First-principles data

Crystal  Case  Theory  Remark  Result
acetic acid adsorbed on bare θ-TaN(0001), ending in Ta  molecular adsorption, coverage 1.12 nm⁻²  r2SCAN+rVV10  the surface is metastable, as it has a lower form; at best metastable, as a reacted form is lower in r2SCAN+rVV10  shortest O(adsorbate)-Ta(surface) bond length 2.10 Å; shortest C(adsorbate)-Ta(surface) bond length 2.19 Å; largest C-O bond length change upon adsorption 0.335 Å; maximum change in C–C bond length upon adsorption -0.009 Å; largest C-H bond length change upon adsorption 0.007 Å
CO adsorbed on bare Ta(110)  coverage 0.81 per nm², intact  r2SCAN+rVV10  -  shortest O(adsorbate)-Ta(surface) bond length 2.22 Å; shortest C(adsorbate)-Ta(surface) bond length 2.02 Å; largest C-O bond length change upon adsorption 0.230 Å